First-principles data

## lone Co adatom on 1.5% biaxially compressed Cu(111)
RPBE results
remark: not checked against measurements
surface migration energy by the hopping mechanism, easiest direction: 0.036 eV

## single Ru adatom on Mo(110) with 0.25 ML Sb substituted into the top layer
PBEsol results
remark: not checked against measurements; the adatom is partly embedded, or the surface buckles under it; the added element's arrangement is assumed
surface migration energy by the hopping mechanism, easiest direction: 1.069 eV
exchange diffusion barrier with a surface atom: 0.283 eV